First-principles data

1. aqueous [NiCl(H2O)5]²⁺, octahedral, doublet: B3LYP-D4/C-PCM with 12 explicit outer waters average first-shell Ni–Cl distance 2.204 angstrom, average Ni–OH₂ bond length 2.007 angstrom, number of solute–H···OH₂ hydrogen bonds to the outer waters 10, number of H-bonds accepted from outer-shell waters 2